Relaxed structures from a DFT study of Re at the coincidence interface of Ru(0001) with O-terminated α-quartz SiO2(0001)

They can include metastable forms and reference structures, such as a clean host or a free molecule. Learned potentials proposed many of the starting structures, and made any amorphous part.

A periodic cell (O48ReRu90Si20), relaxed in r2SCAN with the first 25 atoms held:
159
Lattice="9.4652 2.342 0 -6.7608 7.0261 0 0.3336 -0.0335 25.4261" pbc="T T T"
Si 2.09 1.326 21.896
Si 6.592 3.058 21.914
Si 3.557 6.033 21.892
Si -1.089 5.077 21.99
O 6.552 4.449 22.728
O 3.452 4.636 22.679
O 1.813 2.608 22.83
O -4.709 7.048 22.891
O 6.249 1.89 23.028
O -1.665 6.231 23.013
O 3.222 7.204 22.991
O -0.812 3.856 23.058
Ru -3.401 7.061 24.588
Ru -0.599 7.055 24.646
Ru 7.449 2.318 24.739
Ru -0.624 2.4 24.715
Ru 2.076 2.408 24.726
Ru 4.856 2.367 24.683
Ru -1.95 4.682 24.677
Ru 0.694 4.678 24.705
Ru 3.458 4.68 24.659
Ru 6.185 4.686 24.655
Ru 2.101 7.044 24.679
Ru -5.979 7.071 24.673
Ru 4.692 7.06 24.674
Ru 1.762 0.833 1.289
Ru -2.32 3.179 1.302
Ru 0.4 3.176 1.325
Ru 3.115 3.18 1.305
Ru 5.804 3.201 1.318
Ru 8.521 3.176 1.297
Ru -3.663 5.539 1.264
Ru -0.962 5.541 1.287
Ru 1.751 5.519 1.28
Ru 4.46 5.525 1.28
Ru -2.302 7.858 1.278
Ru 0.397 7.863 1.33
Ru 3.085 7.872 1.311
Ru -0.958 2.403 3.446
Ru 1.76 2.403 3.434
Ru 4.45 2.402 3.435
Ru 7.164 2.412 3.448
Ru -2.32 4.749 3.419
Ru 3.104 4.747 3.438
Ru 0.403 4.754 3.428
Ru 5.794 4.757 3.433
Ru -6.362 7.096 3.439
Ru -3.654 7.089 3.431
Ru -0.957 7.091 3.438
Ru 1.748 7.081 3.438
Ru 4.459 7.086 3.426
Ru 1.755 0.842 5.579
Ru -2.312 3.187 5.568
Ru 0.399 3.188 5.575
Ru 3.105 3.188 5.574
Ru 5.798 3.187 5.581
Ru 8.516 3.184 5.566
Ru -3.662 5.531 5.57
Ru -0.955 5.526 5.567
Ru 1.749 5.523 5.572
Ru 4.452 5.534 5.575
Ru -2.31 7.873 5.566
Ru 0.395 7.869 5.58
Ru 3.104 7.872 5.58
Ru 0.407 0.07 7.708
Ru -0.958 2.404 7.704
Ru 1.749 2.401 7.709
Ru 4.46 2.396 7.728
Ru 7.155 2.411 7.714
Ru -2.299 4.747 7.704
Ru 5.796 4.738 7.714
Ru 0.388 4.753 7.704
Ru 3.108 4.75 7.724
Ru -3.65 7.096 7.725
Ru -0.97 7.097 7.718
Ru 1.746 7.092 7.716
Ru 4.458 7.087 7.717
Ru -2.316 3.167 9.826
Ru 0.381 3.179 9.822
Ru 8.52 3.19 9.83
Ru 1.758 5.522 9.834
Ru 3.105 7.865 9.818
Ru 1.78 0.828 9.871
Ru 3.124 3.195 9.857
Ru 5.794 3.169 9.89
Ru -3.646 5.546 9.856
Ru 4.439 5.519 9.866
Ru -0.96 5.553 9.859
Ru -2.316 7.871 9.903
Re 0.365 7.867 9.873
Ru 0.426 4.717 11.817
Ru -6.4 7.051 11.832
Ru -0.938 2.411 11.875
Ru 1.725 2.421 11.853
Ru 7.255 2.429 11.911
Ru -2.311 4.653 11.865
Ru 3.026 4.722 11.94
Ru 5.811 4.803 11.905
Ru 1.702 7.095 11.861
Ru 4.453 7.143 11.857
Ru 4.438 2.53 11.957
Ru -3.719 6.988 12.05
Ru -0.853 7.038 12.024
O -2.238 7.979 13.383
O 8.867 2.158 13.601
O -3.04 3.645 13.568
O 1.531 4.521 13.58
O -4.552 5.757 13.715
O 0.463 6.907 13.664
O -0.796 2.391 13.84
O 3.916 3.33 13.796
Si -0.327 1.065 14.621
Si 4.489 2.091 14.649
Si -3.719 4.68 14.624
Si 1.057 5.712 14.605
O 1.222 1.283 15.058
O 5.966 2.479 15.147
O 2.286 6.36 15.415
O -2.557 5.424 15.467
O 0.024 5.086 15.663
O 4.857 6.163 15.658
O 3.64 1.542 15.896
O 8.381 3.008 15.996
Si 2.108 1.337 16.403
Si 6.904 2.576 16.461
Si -1.36 5.001 16.474
Si 3.469 6.048 16.461
O -1.565 3.509 17.047
O 3.28 4.569 17.073
O 0.099 8.151 17.148
O -4.792 6.994 17.23
O 1.684 2.552 17.385
O 6.44 3.699 17.53
O -1.35 6.027 17.717
O 3.437 7.082 17.689
Si -2.248 2.611 18.207
Si 2.383 3.784 18.167
Si -0.714 7.381 18.309
Si -5.491 6.092 18.374
O 1.251 4.73 18.839
O 4.84 1.239 18.888
O 6.1 5.811 18.983
O 2.668 9.121 19.025
O -1.118 2.122 19.258
O 3.31 3.284 19.375
O -4.359 5.811 19.501
O 0.341 7.085 19.49
Si 4.307 2.223 20.048
Si 1.156 5.815 20.045
Si -0.422 0.915 20.078
Si -3.569 4.558 20.155
O 2.624 6.199 20.574
O 0.963 1.377 20.743
O 5.528 3.031 20.707
O -2.119 4.938 20.764
O 3.539 1.365 21.177
O 8.045 2.753 21.248
O 0.364 5.305 21.352
O 5.052 6.31 21.374

A periodic cell (O48ReRu90Si20), relaxed in r2SCAN with the first 25 atoms held:
159
Lattice="9.4652 2.342 0 -6.7608 7.0261 0 0.3336 -0.0335 25.4261" pbc="T T T"
Si 2.09 1.326 21.896
Si 6.592 3.058 21.914
Si 3.557 6.033 21.892
Si -1.089 5.077 21.99
O 6.552 4.449 22.728
O 3.452 4.636 22.679
O 1.813 2.608 22.83
O -4.709 7.048 22.891
O 6.249 1.89 23.028
O -1.665 6.231 23.013
O 3.222 7.204 22.991
O -0.812 3.856 23.058
Ru -3.401 7.061 24.588
Ru -0.599 7.055 24.646
Ru 7.449 2.318 24.739
Ru -0.624 2.4 24.715
Ru 2.076 2.408 24.726
Ru 4.856 2.367 24.683
Ru -1.95 4.682 24.677
Ru 0.694 4.678 24.705
Ru 3.458 4.68 24.659
Ru 6.185 4.686 24.655
Ru 2.101 7.044 24.679
Ru -5.979 7.071 24.673
Ru 4.692 7.06 24.674
Ru 1.762 0.833 1.29
Ru -2.32 3.179 1.303
Ru 0.4 3.176 1.325
Ru 3.115 3.18 1.305
Ru 5.805 3.202 1.317
Ru 8.522 3.176 1.297
Ru -3.662 5.539 1.266
Ru -0.963 5.542 1.287
Ru 1.751 5.519 1.279
Ru 4.461 5.525 1.281
Ru -2.302 7.858 1.278
Ru 0.398 7.863 1.329
Ru 3.086 7.871 1.311
Ru -0.957 2.403 3.446
Ru 1.759 2.404 3.432
Ru 4.451 2.403 3.434
Ru 7.165 2.413 3.447
Ru -2.319 4.75 3.422
Ru 3.103 4.747 3.438
Ru 0.405 4.754 3.427
Ru 5.795 4.757 3.434
Ru -6.36 7.096 3.439
Ru -3.652 7.089 3.434
Ru -0.957 7.091 3.436
Ru 1.748 7.081 3.434
Ru 4.459 7.087 3.431
Ru 1.753 0.842 5.575
Ru -2.312 3.185 5.564
Ru 0.399 3.19 5.574
Ru 3.105 3.188 5.573
Ru 5.803 3.187 5.585
Ru 8.514 3.183 5.571
Ru -3.661 5.531 5.58
Ru -0.953 5.532 5.569
Ru 1.754 5.526 5.576
Ru 4.455 5.53 5.572
Ru -2.304 7.871 5.566
Ru 0.395 7.869 5.572
Ru 3.102 7.872 5.579
Ru 0.413 0.07 7.709
Ru -0.958 2.407 7.704
Ru 1.749 2.399 7.706
Ru 4.46 2.397 7.73
Ru 7.156 2.41 7.713
Ru -2.299 4.747 7.71
Ru 3.114 4.747 7.723
Ru 5.8 4.741 7.711
Ru 0.391 4.753 7.707
Ru -3.65 7.097 7.726
Ru -0.968 7.098 7.713
Ru 1.747 7.096 7.71
Ru 4.458 7.084 7.726
Ru -2.318 3.165 9.832
Ru 0.381 3.176 9.819
Ru 8.517 3.19 9.826
Ru 1.771 5.526 9.827
Ru 3.102 7.865 9.821
Ru 1.785 0.827 9.877
Ru 3.118 3.192 9.855
Ru 5.802 3.174 9.89
Re -3.645 5.548 9.881
Ru 4.449 5.509 9.87
Ru -0.959 5.561 9.857
Ru -2.305 7.859 9.899
Ru 0.369 7.863 9.852
Ru 0.431 4.718 11.807
Ru -6.403 7.051 11.832
Ru 1.7 7.091 11.843
Ru -0.934 2.406 11.875
Ru 1.723 2.426 11.856
Ru 7.256 2.424 11.896
Ru 4.437 2.518 11.948
Ru -2.303 4.651 11.883
Ru 3.025 4.718 11.94
Ru 5.817 4.798 11.915
Ru 4.45 7.14 11.875
Ru -0.852 7.045 12.015
Ru -3.737 6.99 12.072
O -2.226 7.969 13.383
O 8.86 2.171 13.598
O -3.059 3.648 13.575
O 1.528 4.52 13.579
O -4.552 5.771 13.727
O 0.466 6.908 13.657
O -0.804 2.405 13.842
O 3.904 3.316 13.786
Si -0.335 1.076 14.621
Si 4.486 2.085 14.645
Si -3.723 4.688 14.634
Si 1.058 5.714 14.6
O 1.214 1.292 15.058
O 5.956 2.488 15.151
O 2.286 6.362 15.412
O -2.553 5.426 15.468
O 0.026 5.09 15.663
O 4.854 6.176 15.672
O 3.635 1.533 15.89
O 8.373 3.015 15.994
Si 2.103 1.334 16.401
Si 6.898 2.581 16.462
Si -1.357 5.002 16.475
Si 3.462 6.051 16.465
O -1.563 3.51 17.047
O 3.275 4.569 17.071
O 0.096 8.154 17.146
O -4.801 6.988 17.222
O 1.686 2.547 17.389
O 6.438 3.702 17.535
O -1.347 6.026 17.719
O 3.423 7.081 17.697
Si -2.248 2.615 18.208
Si 2.382 3.782 18.167
Si -0.713 7.382 18.309
Si -5.497 6.092 18.373
O 1.25 4.727 18.84
O 4.84 1.238 18.89
O 6.099 5.818 18.98
O 2.664 9.127 19.024
O -1.121 2.128 19.262
O 3.312 3.285 19.375
O -4.363 5.814 19.5
O 0.345 7.086 19.488
Si 4.307 2.223 20.048
Si 1.156 5.814 20.044
Si -0.423 0.919 20.079
Si -3.571 4.562 20.154
O 2.623 6.198 20.574
O 0.963 1.379 20.743
O 5.528 3.031 20.707
O -2.121 4.941 20.764
O 3.539 1.366 21.177
O 8.045 2.754 21.25
O 0.363 5.306 21.351
O 5.052 6.311 21.373

A periodic cell (O48ReRu90Si20), relaxed in r2SCAN with the first 25 atoms held:
159
Lattice="9.4652 2.342 0 -6.7608 7.0261 0 0.3336 -0.0335 25.4261" pbc="T T T"
Si 2.09 1.326 21.896
Si 6.592 3.058 21.914
Si 3.557 6.033 21.892
Si -1.089 5.077 21.99
O 6.552 4.449 22.728
O 3.452 4.636 22.679
O 1.813 2.608 22.83
O -4.709 7.048 22.891
O 6.249 1.89 23.028
O -1.665 6.231 23.013
O 3.222 7.204 22.991
O -0.812 3.856 23.058
Ru -3.401 7.061 24.588
Ru -0.599 7.055 24.646
Ru 7.449 2.318 24.739
Ru -0.624 2.4 24.715
Ru 2.076 2.408 24.726
Ru 4.856 2.367 24.683
Ru -1.95 4.682 24.677
Ru 0.694 4.678 24.705
Ru 3.458 4.68 24.659
Ru 6.185 4.686 24.655
Ru 2.101 7.044 24.679
Ru -5.979 7.071 24.673
Ru 4.692 7.06 24.674
Ru 1.761 0.834 1.289
Ru -2.321 3.18 1.302
Ru 0.399 3.177 1.324
Ru 3.114 3.181 1.305
Ru 5.803 3.203 1.318
Ru 8.52 3.177 1.296
Ru -3.663 5.54 1.264
Ru -0.963 5.543 1.286
Ru 1.75 5.52 1.28
Ru 4.459 5.526 1.28
Ru -2.303 7.86 1.277
Ru 0.397 7.864 1.328
Ru 3.085 7.873 1.31
Ru -0.961 2.406 3.445
Ru 1.758 2.405 3.432
Ru 4.448 2.405 3.437
Ru 7.163 2.415 3.445
Ru 3.102 4.75 3.439
Ru -2.321 4.753 3.419
Ru 0.401 4.756 3.426
Ru 5.792 4.758 3.435
Ru -6.363 7.098 3.437
Ru -3.656 7.093 3.432
Ru -0.96 7.094 3.434
Ru 1.746 7.083 3.434
Ru 4.456 7.09 3.425
Ru 1.752 0.846 5.579
Ru -2.315 3.194 5.566
Ru 0.394 3.191 5.571
Ru 3.101 3.191 5.574
Ru 5.8 3.19 5.584
Ru 8.51 3.187 5.567
Ru -3.667 5.536 5.57
Ru -0.959 5.533 5.57
Ru 1.747 5.53 5.574
Ru 4.449 5.537 5.572
Ru -2.312 7.874 5.57
Ru 0.39 7.873 5.569
Ru 3.1 7.873 5.583
Ru 0.404 0.075 7.711
Ru -0.966 2.412 7.699
Ru 1.743 2.403 7.698
Ru 4.453 2.401 7.73
Ru 7.15 2.409 7.703
Ru 5.79 4.748 7.706
Ru -2.307 4.755 7.704
Ru 0.383 4.753 7.702
Ru 3.11 4.755 7.716
Ru -3.659 7.102 7.722
Ru -0.969 7.103 7.71
Ru 1.739 7.102 7.706
Ru 4.452 7.088 7.714
Ru -2.323 3.18 9.824
Ru 0.373 3.176 9.816
Ru 8.499 3.2 9.822
Ru 1.756 5.535 9.82
Ru 0.363 7.874 9.845
Ru 3.096 7.863 9.817
Ru 1.781 0.839 9.87
Ru 3.112 3.189 9.866
Ru 5.788 3.17 9.895
Ru 4.439 5.52 9.863
Ru -3.662 5.551 9.857
Ru -0.967 5.559 9.851
Ru -2.327 7.87 9.906
Ru 0.353 0.037 11.822
Ru 0.425 4.721 11.8
Ru 1.682 7.111 11.843
Ru -0.955 2.414 11.876
Ru 1.706 2.423 11.861
Ru 7.236 2.423 11.9
Ru -2.312 4.677 11.863
Ru 3.016 4.739 11.923
Ru 5.805 4.805 11.913
Ru 4.437 7.139 11.857
Re 4.428 2.567 11.969
Ru -0.866 7.058 11.998
Ru -3.745 6.998 12.057
O -2.243 8.006 13.371
O 8.865 2.172 13.596
O -3.039 3.657 13.563
O 1.563 4.509 13.569
O 0.462 6.883 13.643
O -4.555 5.765 13.712
O -0.788 2.407 13.843
O 3.991 3.306 13.818
Si -0.319 1.075 14.615
Si -3.719 4.689 14.62
Si 1.068 5.697 14.588
Si 4.517 2.057 14.693
O 1.234 1.291 15.049
O 5.995 2.421 15.183
O 2.284 6.357 15.409
O -2.554 5.431 15.462
O 0.028 5.072 15.642
O 4.857 6.174 15.657
O 3.644 1.516 15.918
O 8.404 3.018 16
Si 2.101 1.329 16.407
Si 6.941 2.569 16.486
Si -1.352 5.006 16.463
Si 3.466 6.047 16.456
O -1.562 3.519 17.049
O 3.281 4.564 17.061
O -4.811 6.984 17.224
O 0.157 8.156 17.195
O 1.686 2.548 17.386
O 6.454 3.704 17.53
O -1.331 6.041 17.697
O 3.428 7.073 17.692
Si -2.24 2.619 18.208
Si 2.386 3.783 18.162
Si -0.7 7.382 18.322
Si -5.501 6.084 18.375
O 1.256 4.732 18.833
O 4.845 1.242 18.883
O 6.103 5.811 18.985
O 2.661 9.116 19.029
O -1.109 2.127 19.256
O 3.315 3.285 19.369
O -4.362 5.808 19.497
O 0.326 7.072 19.521
Si 4.309 2.222 20.045
Si -0.421 0.916 20.079
Si 1.157 5.803 20.052
Si -3.569 4.56 20.155
O 2.625 6.195 20.573
O 0.966 1.375 20.741
O 5.529 3.031 20.706
O -2.119 4.945 20.761
O 3.538 1.365 21.172
O 8.045 2.756 21.248
O 0.37 5.28 21.356
O 5.053 6.312 21.374

A periodic cell (O48ReRu90Si20), relaxed in r2SCAN with the first 25 atoms held:
159
Lattice="9.4652 2.342 0 -6.7608 7.0261 0 0.3336 -0.0335 25.4261" pbc="T T T"
Si 2.09 1.326 21.896
Si 6.592 3.058 21.914
Si 3.557 6.033 21.892
Si -1.089 5.077 21.99
O 6.552 4.449 22.728
O 3.452 4.636 22.679
O 1.813 2.608 22.83
O -4.709 7.048 22.891
O 6.249 1.89 23.028
O -1.665 6.231 23.013
O 3.222 7.204 22.991
O -0.812 3.856 23.058
Ru -3.401 7.061 24.588
Ru -0.599 7.055 24.646
Ru 7.449 2.318 24.739
Ru -0.624 2.4 24.715
Ru 2.076 2.408 24.726
Ru 4.856 2.367 24.683
Ru -1.95 4.682 24.677
Ru 0.694 4.678 24.705
Ru 3.458 4.68 24.659
Ru 6.185 4.686 24.655
Ru 2.101 7.044 24.679
Ru -5.979 7.071 24.673
Ru 4.692 7.06 24.674
Ru 1.762 0.834 1.29
Ru -2.32 3.179 1.302
Ru 0.4 3.176 1.325
Ru 3.114 3.181 1.306
Ru 5.804 3.203 1.318
Ru 8.521 3.176 1.297
Ru -3.663 5.54 1.264
Ru -0.963 5.543 1.286
Ru 1.75 5.52 1.28
Ru 4.46 5.526 1.281
Ru -2.303 7.859 1.278
Ru 0.397 7.864 1.328
Ru 3.085 7.872 1.31
Ru -0.959 2.405 3.446
Ru 1.759 2.406 3.435
Ru 4.449 2.404 3.437
Ru 7.165 2.415 3.445
Ru 3.103 4.749 3.441
Ru -2.32 4.752 3.421
Ru 0.403 4.755 3.427
Ru 5.794 4.758 3.435
Ru -6.362 7.097 3.437
Ru -3.654 7.092 3.433
Ru -0.958 7.093 3.435
Ru 1.747 7.084 3.434
Ru 4.458 7.09 3.427
Ru 1.757 0.842 5.577
Ru -2.312 3.191 5.569
Ru 0.397 3.194 5.57
Ru 3.104 3.19 5.581
Ru 5.804 3.192 5.58
Ru 8.514 3.186 5.57
Ru -3.663 5.535 5.572
Ru -0.956 5.532 5.572
Ru 1.747 5.529 5.572
Ru 4.455 5.536 5.57
Ru -2.31 7.869 5.567
Ru 0.394 7.873 5.57
Ru 3.101 7.871 5.583
Ru 0.41 0.073 7.712
Ru -0.957 2.41 7.704
Ru 1.747 2.403 7.713
Ru 4.46 2.399 7.733
Ru 7.154 2.415 7.71
Ru 5.797 4.741 7.709
Ru -2.302 4.751 7.707
Ru 0.389 4.754 7.704
Ru 3.11 4.755 7.727
Ru -3.651 7.101 7.723
Ru -0.969 7.103 7.718
Ru 1.741 7.097 7.709
Ru 4.458 7.086 7.718
Ru -2.32 3.174 9.826
Ru 0.378 3.186 9.825
Ru 8.514 3.197 9.825
Ru 1.753 5.533 9.832
Ru 3.099 7.857 9.813
Ru 1.789 0.832 9.876
Re 3.118 3.193 9.876
Ru 5.8 3.18 9.89
Ru 4.451 5.517 9.867
Ru -3.653 5.557 9.857
Ru -0.961 5.556 9.857
Ru -2.322 7.862 9.906
Ru 0.369 7.874 9.852
Ru 0.423 4.724 11.814
Ru -6.405 7.049 11.822
Ru 1.695 7.102 11.848
Ru -0.943 2.409 11.874
Ru 1.719 2.436 11.876
Ru 7.255 2.431 11.898
Ru -2.312 4.662 11.863
Ru 3.025 4.731 11.945
Ru 5.818 4.804 11.914
Ru 4.444 7.146 11.855
Ru 4.443 2.535 11.963
Ru -0.861 7.055 12.009
Ru -3.732 6.987 12.062
O -2.25 7.948 13.389
O 8.867 2.165 13.596
O -3.035 3.651 13.565
O 1.525 4.492 13.579
O -4.557 5.755 13.719
O 0.473 6.889 13.651
O -0.789 2.4 13.838
O 3.921 3.311 13.802
Si -0.326 1.069 14.618
Si -3.718 4.681 14.626
Si 1.062 5.695 14.597
Si 4.489 2.066 14.65
O 1.223 1.285 15.058
O 5.969 2.45 15.145
O 2.296 6.339 15.402
O -2.556 5.425 15.467
O 0.026 5.086 15.663
O 4.864 6.159 15.66
O 3.64 1.529 15.902
O 8.379 3.012 15.991
Si 2.106 1.333 16.405
Si 6.905 2.571 16.458
Si -1.358 5.002 16.474
Si 3.472 6.039 16.457
O -1.565 3.511 17.048
O 3.285 4.562 17.075
O -4.801 6.99 17.229
O 0.112 8.152 17.158
O 1.684 2.549 17.387
O 6.436 3.7 17.519
O -1.347 6.029 17.715
O 3.431 7.077 17.682
Si -2.248 2.606 18.202
Si 2.383 3.781 18.168
Si -0.711 7.381 18.312
Si -5.494 6.084 18.372
O 1.252 4.73 18.837
O 4.841 1.24 18.888
O 6.101 5.802 18.987
O 2.667 9.109 19.032
O -1.117 2.112 19.248
O 3.308 3.281 19.379
O -4.357 5.802 19.494
O 0.338 7.082 19.497
Si 4.307 2.221 20.049
Si 1.156 5.812 20.046
Si -0.422 0.91 20.078
Si -3.568 4.553 20.154
O 2.624 6.197 20.574
O 0.964 1.375 20.742
O 5.528 3.031 20.707
O -2.119 4.936 20.763
O 3.54 1.363 21.178
O 8.045 2.753 21.25
O 0.365 5.3 21.353
O 5.052 6.31 21.375

A periodic cell (O48ReRu90Si20), relaxed in r2SCAN with the first 25 atoms held:
159
Lattice="9.4652 2.342 0 -6.7608 7.0261 0 0.3336 -0.0335 25.4261" pbc="T T T"
Si 2.09 1.326 21.896
Si 6.592 3.058 21.914
Si 3.557 6.033 21.892
Si -1.089 5.077 21.99
O 6.552 4.449 22.728
O 3.452 4.636 22.679
O 1.813 2.608 22.83
O -4.709 7.048 22.891
O 6.249 1.89 23.028
O -1.665 6.231 23.013
O 3.222 7.204 22.991
O -0.812 3.856 23.058
Ru -3.401 7.061 24.588
Ru -0.599 7.055 24.646
Ru 7.449 2.318 24.739
Ru -0.624 2.4 24.715
Ru 2.076 2.408 24.726
Ru 4.856 2.367 24.683
Ru -1.95 4.682 24.677
Ru 0.694 4.678 24.705
Ru 3.458 4.68 24.659
Ru 6.185 4.686 24.655
Ru 2.101 7.044 24.679
Ru -5.979 7.071 24.673
Ru 4.692 7.06 24.674
Ru 1.763 0.83 1.289
Ru -2.319 3.174 1.303
Ru 0.401 3.172 1.325
Ru 3.115 3.178 1.306
Ru 5.805 3.199 1.318
Ru 8.521 3.172 1.298
Ru -3.662 5.535 1.264
Ru -0.962 5.537 1.288
Ru 1.751 5.516 1.276
Ru 4.461 5.521 1.28
Ru -2.302 7.855 1.28
Ru 0.399 7.86 1.329
Ru 3.086 7.867 1.31
Ru -0.956 2.396 3.448
Ru 1.76 2.396 3.433
Ru 4.452 2.395 3.432
Ru 7.165 2.405 3.446
Ru -2.318 4.742 3.421
Ru 0.406 4.744 3.427
Ru 3.104 4.739 3.446
Ru 5.796 4.746 3.436
Ru -6.361 7.087 3.438
Ru -3.653 7.081 3.431
Ru -0.957 7.083 3.434
Ru 1.751 7.072 3.434
Ru 4.457 7.079 3.425
Ru 1.757 0.828 5.575
Ru -2.31 3.176 5.57
Ru 0.401 3.176 5.582
Ru 3.106 3.176 5.578
Ru 5.803 3.174 5.584
Ru 8.513 3.17 5.571
Ru -3.661 5.52 5.568
Ru -0.956 5.516 5.57
Ru 1.754 5.513 5.573
Ru 4.454 5.518 5.577
Ru -2.305 7.858 5.571
Ru 0.396 7.855 5.569
Ru 3.103 7.855 5.592
Ru -0.956 2.39 7.705
Ru 1.749 2.384 7.702
Ru 4.459 2.382 7.726
Ru 7.156 2.391 7.709
Ru -2.302 4.734 7.705
Ru 0.391 4.731 7.701
Ru 3.109 4.73 7.733
Ru 5.799 4.72 7.714
Ru -6.351 7.078 7.711
Ru -3.648 7.077 7.719
Ru -0.966 7.076 7.718
Ru 1.748 7.077 7.705
Ru 4.46 7.068 7.712
Ru -2.316 3.153 9.82
Ru 0.391 3.158 9.819
Ru 8.512 3.17 9.82
Ru 1.77 5.51 9.811
Ru 3.106 7.829 9.815
Ru 1.792 0.808 9.858
Ru 3.106 3.204 9.889
Ru 5.808 3.155 9.872
Ru -3.651 5.523 9.857
Ru -0.961 5.53 9.867
Ru 4.426 5.487 9.875
Ru -2.312 7.834 9.904
Ru 0.374 7.843 9.85
Ru 0.454 4.701 11.807
Ru -6.402 7.025 11.818
Ru 1.722 7.062 11.843
Ru -0.927 2.394 11.863
Ru 1.698 2.357 11.854
Ru 7.261 2.4 11.892
Ru 4.46 2.462 11.903
Ru -2.316 4.628 11.863
Ru 5.813 4.777 11.906
Ru 4.43 7.108 11.87
Ru -0.855 7.02 12.01
Ru -3.723 6.954 12.053
Re 3.087 4.594 12.158
O -2.261 8.013 13.43
O 8.851 2.166 13.589
O -3.027 3.624 13.575
O 1.628 4.602 13.617
O 3.923 3.457 13.741
O -4.549 5.741 13.712
O 0.46 6.925 13.653
O -0.75 2.414 13.828
Si -0.334 1.07 14.607
Si 4.46 2.179 14.615
Si -3.718 4.662 14.618
Si 1.062 5.78 14.631
O 1.214 1.26 15.063
O 5.921 2.601 15.128
O -2.574 5.413 15.479
O 2.254 6.441 15.479
O 0.017 5.086 15.629
O 4.831 6.146 15.633
O 3.605 1.674 15.873
O 8.352 3.037 15.976
Si 2.095 1.379 16.404
Si 6.87 2.626 16.441
Si -1.357 5.004 16.465
Si 3.466 6.084 16.48
O -1.547 3.515 17.05
O 3.253 4.604 17.08
O 0.045 8.184 17.092
O -4.74 7.045 17.255
O 1.643 2.59 17.377
O 6.433 3.725 17.542
O -1.333 6.037 17.701
O 3.494 7.12 17.7
Si -2.248 2.635 18.213
Si 2.365 3.802 18.17
Si -0.712 7.402 18.285
Si -5.459 6.137 18.385
O 4.84 1.24 18.888
O 1.238 4.74 18.853
O 6.096 5.85 18.967
O 2.679 9.157 19.006
O -1.131 2.144 19.275
O 3.306 3.281 19.358
O 0.37 7.116 19.445
O -4.349 5.848 19.531
Si 4.304 2.227 20.043
Si 1.154 5.843 20.041
Si -0.426 0.93 20.079
Si -3.571 4.575 20.159
O 2.625 6.21 20.573
O 0.958 1.387 20.748
O 5.523 3.036 20.707
O -2.116 4.934 20.764
O 3.535 1.369 21.17
O 8.041 2.748 21.24
O 0.354 5.348 21.348
O 5.051 6.308 21.368
